Simulation summary

crystal & case & functional & remark & log10 of the rate of crossing the barrier in s⁻¹ (from the gas at 1 Torr, per free site, 300 °C) & log10 of the rate of crossing the barrier in s⁻¹ (from the gas at 1 Torr, per free site, 400 °C) & log10 of the rate constant of crossing the barrier in s⁻¹ (from the adsorbed state, 100 °C) & log10 of the rate constant of crossing the barrier in s⁻¹ (from the adsorbed state, 200 °C) & log10 of the rate constant of crossing the barrier in s⁻¹ (from the adsorbed state, 300 °C) & log10 of the rate constant of crossing the barrier in s⁻¹ (from the adsorbed state, 400 °C) \\
\hline
α-cristobalite SiO2(101) with 4.9 single silanols per nm² & reaction O-Co(MeCp)* + H2O → O-Co(OH)* + MeCpH (co-reactant's ligand exchange; following O-H* + Co(MeCp)2 → O-Co(MeCp)* + MeCpH; the grafted Co is bonded to one O and one OH of the surface), 1.63 nm² cell & transition-state theory on rev-vdW-DF2//r²SCAN+rVV10 & r2SCAN+rVV10 missed its lab check on barriers; a higher saddle may lie on the way; a spin crossing wasn't calculated; the products lie above the transition state; the reference surface relaxed to a lower form & -1.0 & -0.6 & -6.8 & -2.6 & 0.1 & 2.0 \\